First-principles data

Compound	Symmetry	Case	Functional	Remark	Result
tetragonal W2CoPt	#139	(1 0 0)-oriented surface, 5.6 Å film	HSE03+SOC	doubtful	electronic density of states near the Fermi level (within about 0.2 eV) 0.680 states/eV per atom
hexagonal Ru3Rh	#187	Co_Rh (site 2 of 2), 16.7% Co	HSE06	-	electronic density of states near the Fermi level (within about 0.4 eV) 0.708 states/eV per atom; spin polarization near the Fermi level -0.04 %; largest local magnetic moment (spin contribution) 2.295 μ_B
tetragonal YAuBi2	#129	-	HSE06	-	electronic density of states near the Fermi level (within about 0.2 eV) 0.332 states/eV per atom
TaRu5Si4	-	film, in (101) orientation,, about 9 Å thick (on the ordered crystal's own axes)	HSE06	-	electronic density of states near the Fermi level (within about 0.2 eV) 0.260 states/eV per atom